At the GGA-PBEsol level, a (11-20)-oriented surface of Nb<sub>2</sub>CN [P6<sub>3</sub>/mmc] (6.2 Å film) shows a mean density of states in a window of roughly ±0.2 eV centred on E<sub>F</sub> of 0.410 states/eV per atom.